First-principles data

1. alpha-cristobalite SiO2 (101) surface, single silanol coverage 4.9 /nm², reaction O-Co(EtCp)* + H2O → O-Co(OH)* + EtCpH (co-reactant's ligand exchange; following O-H* + Co(EtCp)2 → O-Co(EtCp)* + EtCpH; the grafted Co is bonded to one O and one OH of the surface), 1.63 nm² surface cell: rev-vdW-DF2//r2SCAN+rVV10 (remark: r2SCAN+rVV10 missed its lab check on barriers; a spin crossing wasn't calculated) TS energy vs. separated reactants 0.32 eV, ΔE‡_rev (adsorbed products) 0.66 eV